DFT results

crystal  symmetry  method  k_film(365 nm)  film refractive index at 365 nm
Tm2Te5  Cmcm  r2SCAN, with independent particles  1.70  3.15
Sc5SbSe4  Immm  r2SCAN, with independent particles  1.25  2.33
hexagonal Ga1 Hf4 N2  P6_3/mmc  r2SCAN, with independent particles  2.59  2.18
RbTlTe  Pnma  r2SCAN+U with the gap of HSE06, with independent particles  1.50  3.49
orthorhombic P1 Rh1 Sr1  Pnma  r2SCAN+rVV10, with independent particles  1.42  2.01
cubic ordered Hf0.25Zr0.75N  Pm-3m  r2SCAN, with independent particles  0.62  0.86
monoclinic N5 Sr2 W2  C2/m  r2SCAN with the gap of HSE06, with independent particles  0.58  2.75
cubic gold  Pm-3n  r2SCAN, with independent particles  2.25  1.90
Pd5Si  C2/m  r2SCAN, with independent particles  2.52  1.73
rhombohedral Ru3 Sc3 Ta1  R3m  r2SCAN, with independent particles  3.43  3.12
Cu3ZnV4O14  P1  r2SCAN+U with the gap of HSE06, with independent particles  0.01  2.36
Hg3Pb4  Cm  r2SCAN, with independent particles  3.40  1.11